Crystal  Space group  Case  Theory  Remark  Energy of formation [eV]
Zr<sub>4</sub>C<sub>3</sub>P  R-3m  neutral vacant Zr site (VZr) (3-fold site), supercell size: 32 atoms, reference: pure elements  r2SCAN+SOC  doubtful: it includes the strain energy of another functional's geometry  6.8
Sn<sub>3</sub>TiS<sub>6</sub>Se<sub>2</sub>  C2  neutral Sn on the Se site (SnSe), supercell size: 24 atoms, reference: pure elements  HSE06  doubtful: it includes the strain energy of another functional's geometry  1.1
CaFe2Al3  Cmcm  neutral Fe vacancy, 24-atom cell, from the pure elements  PET-OMat-S (machine-learned potential)  -  1.5
GaB2NAs2  P3m1  neutral B-on-Ga antisite, 54-atom cell, from the pure elements  HSE06  doubtful: it includes the strain energy of another functional's geometry  2.0
Bi<sub>2</sub>Sb<sub>4</sub>SeTe<sub>8</sub>  -  neutral Te on the Bi site (TeBi) (next to 2 Se and 4 Te) in a sheet, supercell size: 30 atoms, reference: pure elements  HSE06  doubtful: it includes the strain energy of another functional's geometry  1.5
In3Al5PAs7  R3m  neutral As vacancy (site 1 of 7), 48-atom cell, from the pure elements  HSE06  doubtful: it includes the strain energy of another functional's geometry  4.7
Al<sub>3</sub>V<sub>12</sub>Ge  Pmmm  neutral vanadium on the Al site (site 2 of 2), supercell size: 32 atoms, reference: pure elements  PET-OMAD-S (machine-learned potential)  -  0.4
W<sub>4</sub>TaS<sub>9</sub>Te  R3m  neutral Te on the W site (TeW) (site 1 of 4), supercell size: 45 atoms, reference: pure elements  optB88-vdW  doubtful: it includes the strain energy of another functional's geometry  6.3
MgYSn2  P4/mmm  neutral Mg vacancy, 32-atom cell, from the pure elements  MACE-MPA-0 (machine-learned potential)  -  0.5
Ca<sub>2</sub>N  R-3m  neutral vacant N site (VN), in the nitrogen-rich limit, using a cell of 36 atoms  LDA  doubtful: it includes the strain energy of another functional's geometry  3.0
VRbSe<sub>2</sub>  Fddd  neutral vacant Rb site (Va<sub>Rb</sub>), supercell size: 32 atoms, reference: pure elements  PBEsol  -  2.0
In<sub>8</sub>NiMg<sub>2</sub>  P4/mmm  neutral C interstitial (C<sub>i</sub>), supercell size: 33 atoms, reference: pure elements  HSE06  doubtful: it includes the strain energy of another functional's geometry  2.9